Calculated properties

In3GaAl2N6 (No. 156), uniaxially strained by -0.75% along [1-100] by PBEsol → effective mass of electrons 0.11 m_0
PtP2SnSe6 (No. 5), ε = +1% along [001], all other strain components zero by PBE → effective mass of electrons 0.55 m_0
W4S3Se5 (P3m1), -2% biaxial strain in the (0001) plane by GFN1-xTB (tight binding) (remark: doubtful: it relaxed to a cell whose proportions differ from the given one's by over 8%) → effective mass of electrons 0.60 m_0
wurtzite SnC, biaxially strained by +1.5% in the (0001) plane, cell otherwise fixed by GLLB-SC → effective mass of electrons 0.07 m_0